Computed values

Within r2SCAN meta-GGA, a Σ3(112) Cu GB with O inserted in cavity 1 is found to have a ΔE$_{seg}$ per defect of -0.86 eV, a grain boundary energy of -0.2 J m⁻², a GB excess volume of 0.530 Å and a resistance-area product of 1.153 fΩ m².

a Σ13(134) iridium grain boundary with F substituted at the spacious site, N substituted at the compressed site and one C atom in interstitial void 3 was studied in r²SCAN+rVV10 (on a learned potential's structure, grain ang: 10, mesh ang: 24), where its ΔE$_{seg}$ per defect equals -1.37 eV and its grain boundary energy equals 0.28 J m⁻².

Within r2SCAN meta-GGA, a Σ3(112) grain boundary in Cu with S in hole 1 and S for its tight atom is found to have a ΔE$_{seg}$ per defect of -0.37 eV and a GB excess volume of 2.27 Å.

the insertion of SiHCl into Cl2HSi-Cl was studied in CCSD(T) (Psi4, basis: def2-TZVPD), where its prereactive complex binding energy equals 13.34 kJ/mol.